Calculated properties

monoclinic zirconium oxide, Zr-site Nb neighboring H at an interstitial site, charge +1, spin 1/2, about C1 symmetry, nucleus: Zr with 7 O at 2.05 to 2.26 Å, 3.54 Å from the atom with the most spin; r²SCAN on HSE06 geometries; net spin on the atom (in its Voronoi cell): 0.005 electrons
HfZrO4 (HZO) [Pc, no. 7], Zr-site Y, polar orthorhombic phase, Hf and Zr in alternate (001) planes, charge 0, spin 1/2, about C1 symmetry, nucleus: Hf with 7 O at 2.09 to 2.24 Å, 2.11 Å from the atom with the most spin; DD-PBE0 on HSE06 geometries (remark: a lower, rearranged state exists); net spin on the atom (in its Voronoi cell): -0.010 electrons
cubic gallium(III) arsenide, Ga-site Ir, charge 0, spin 1, about Cs symmetry, nucleus: Ga with 4 As at 2.45 to 2.49 Å, 3.99 Å from the atom with the most spin, mean of 2 alike; HSE06 (remark: the ground state is unsure); net spin on the atom (in its Voronoi cell): 0.016 electrons; net s spin on the atom (in its PAW sphere): 0.005 electrons; net p spin on the atom (in its PAW sphere): 0.009 electrons; net d spin on the atom (in its PAW sphere): 0.001 electrons
3C-silicon carbide [F-43m, no. 216], Si-site Cu, 3C polytype, charge +1, spin 1, about C3v symmetry, nucleus: Si with 4 C at 1.87 to 1.90 Å, 3.13 Å from the atom with the most spin, mean of 3 alike; DD-PBE0 on HSE06 geometries; net spin on the atom (in its Voronoi cell): 0.004 electrons
m-hafnium dioxide, Hf-site Al neighboring Hf-site Zr, charge 0, spin 1/2, about C1 symmetry, nucleus: Hf with 7 O at 2.04 to 2.29 Å, 2.29 Å from the atom with the most spin; DD-PBE0 on HSE06 geometries (remark: a lower, rearranged state exists); net spin on the atom (in its Voronoi cell): -0.011 electrons
germanium-I, Ga on a lattice site neighboring S on a lattice site, at the measured lattice, charge 0, spin 1/2, about C3v symmetry, nucleus: Ge with 4 Ge at 2.45 to 2.46 Å, 9.78 Å from the atom with the most spin, mean of 3 alike; r²SCAN on HSE06 geometries (remark: the cell is far too small for this state; sensitive to the k-mesh); net spin on the atom (in its Voronoi cell): 0.004 electrons
cubic Y2O3 [Ia-3], Al on Y's site next to a vacancy of O, charge +1, spin 1/2, on the Y site with 6 O at a mean 2.28 Å, about C1 symmetry, nucleus: Y with 5 O at 2.20 to 2.34 Å, 4.1 Å from the atom with the most spin; HSE06; net spin on the atom (in its Voronoi cell): 0.218 electrons; net s spin on the atom (in its PAW sphere): 0.015 electrons; net p spin on the atom (in its PAW sphere): 0.037 electrons; net d spin on the atom (in its PAW sphere): 0.061 electrons; net f spin on the atom (in its PAW sphere): 0.002 electrons
hexagonal La2O3 [P-3m1], N on O's site next to a vacancy of La, charge -3, spin 1/2, on the O site with 6 La at a mean 2.73 Å, about C1 symmetry, nucleus: La with 6 O at 2.38 to 2.75 Å and 1 N at 2.74 Å, 2.74 Å from the atom with the most spin, mean of 2 alike; DD-PBE0 on HSE06 geometries; net spin on the atom (in its Voronoi cell): -0.002 electrons